With GGA-PBEsol, we obtain for a Sn substitutional on Ta (Sn_Ta) (site 2 of 2) in tantalum titanium vanadium carbide Ta3Ti2VC6 (P-1, no. 2) (1 in every 6 substituted) a N(E) within ~0.4 eV of EF of 0.388 states/eV per atom. Calculations on the titanium nickel silicide TiNi2Si3 (I4/mmm, no. 139) with GGA-PBEsol yield a N(E) within ~0.4 eV of EF of 0.448 states/eV per atom, a Hill-averaged shear modulus GH of 85.92 GPa, a Young's modulus E in the Hill approximation of 220.6 GPa, a c11 of 267.1 GPa, a c12 of 89.22 GPa and a c13 of 126.3 GPa. With GGA-PBEsol, we obtain for the strontium platinum boride SrPt4B (P6/mmm, no. 191) a N(E) within ~0.4 eV of EF of 0.516 states/eV per atom. Calculations on a Pb substitutional on Si (Pb_Si) in LaRh6Si3Sb (P-6m2, no. 187) (1 in every 9 substituted) with r²SCAN yield a N(E) within ~0.4 eV of EF of 0.407 states/eV per atom. With rev-vdW-DF2, we obtain for a neutral vacant Zr site (Va_Zr) in Zr-Ir-Ga compound Zr4IrGa (I422, no. 97) (24-site supercell) a N(E) within ~0.4 eV of EF of 1.092 states/eV per atom. Calculations on the calcium silver copper phosphide Ca2AgCu3P4 (P-4m2, no. 115) with TASK yield a N(E) within ~0.4 eV of EF of 0.299 states/eV per atom. With GAM, we obtain for a neutral Mo antisite on the vanadium site (Mo_V) in molybdenum vanadium oxide Mo2VO6 (P42/mnm, no. 136) (36-site supercell) a N(E) within ~0.4 eV of EF of 0.471 states/eV per atom, a spin polarisation near the Fermi level of 17.88 %, a total spin moment per cell of 6.195 Bohr magnetons and a largest atomic spin magnetic moment of 1.490 Bohr magnetons. With r2SCAN+D4, we obtain for AuCuAl (Ama2) (remark: doubtful) a N(E) within ~0.4 eV of EF of 0.238 states/eV per atom. With r²SCAN, we obtain for Pt3AgCu4 (Pmm2) a N(E) within ~0.4 eV of EF of 0.483 states/eV per atom, a Hill-averaged shear modulus GH of 49.44 GPa, a Young's modulus E in the Hill approximation of 136.3 GPa, a νH of 0.378, a speed of sound (longitudinal, polycrystalline) of 4.200 km s⁻¹ and a speed of sound (shear waves, polycrystal) of 1.861 km s⁻¹. Calculations on a Zr substitutional on Nb (Zr_Nb) in Nb-Co compound NbCo5 (F-43m, no. 216) (1 in every 4 substituted) with HSE (remark: doubtful: the cells may be in different spin or electronic states, so their differences needn't come from the stated change) yield a N(E) within ~0.4 eV of EF of 0.337 states/eV per atom, a spin polarisation near the Fermi level of -5.11 %, a total spin moment per cell of 32.78 Bohr magnetons and a largest atomic spin magnetic moment of 2.038 Bohr magnetons. With r²SCAN, we obtain for Y2PSe (Cmcm) a N(E) within ~0.4 eV of EF of 0.363 states/eV per atom. Calculations on a Hf substitutional on Sc (Hf_Sc) (12-fold site) in scandium oxide Sc4O (Pm-3m, no. 221) (1 in every 32 substituted) with MS-B86bl yield a N(E) within ~0.4 eV of EF of 1.365 states/eV per atom.